Simulation summary

| Compound | Case | Method | Remark | Electron work function [eV] |
|---|---|---|---|---|
| ScAsTe | (010) surface slab, ≈8-Å-thick layer with the outermost As substituted by Sb, indices in the ordered crystal's lattice basis | HSEsol | doubtful: this k-mesh is coarse for a metal | 4.5 |